Calculated properties

crystal, case, functional, remark, E(parent bulk) − E(monoclinic P21/c bulk) [meV per cation]
"rhombohedral HfO₂ (111) slab model (space group R3, No. 146, 8 cation layers, no substrate)", "hkl for a 5.1 × 5.1 × 5.1 Å cell, adsorbate-free, P+ and P− faces assigned as cut", r²SCAN on r²SCAN+rVV10 geometries, not checked against measurements, 203.7
polar o-phase (Pca21) Hf₀.₅Zr₀.₅O₂ (001) film with 6 layers of metal ions and vacuum on both sides, "alternating hafnium and zirconium planes, polar direction c, 1 by 2 cell of area 53 Å² in which the positive face gains 1 OH⁻ and the negative face gains 1 H⁺", r²SCAN on r²SCAN+rVV10 geometries, not checked against measurements, 55.3
polar o-phase (Pca21) ZrO₂ (111) film with 8 layers of metal ions and vacuum on both sides, "polarization axis c, lattice free to relax in plane, areas based on the as-cleaved geometry, adsorbate-free", one-shot HSE06 on r²SCAN+rVV10 orbitals and geometries, not checked against measurements, 62.4